We ran r2SCAN+rVV10 shifted to the HSE06 gap on Cd2Zn2Te3Se (#5) and found that its refractive index n at 13° from [100] (λ = 589 nm) is 2.97, its real part of the refractive index for E ∥ b at 589 nm is 3.00 and its 589 nm refractive index for polarization 14° off the c-axis is 3.00.
When Be4Si2O7(OH)2 (Cmc21) is measured, the refractive index is 1.602 (bertrandite, at 589 nm). We ran r2SCAN shifted to the HSE06 gap on Be4Si2O7(OH)2 (#36) and found that its refractive index n_a at 589 nm is 1.57, its real part of the refractive index for E ∥ b at 589 nm is 1.59 and its c-axis refractive index at 589 nm is 1.59.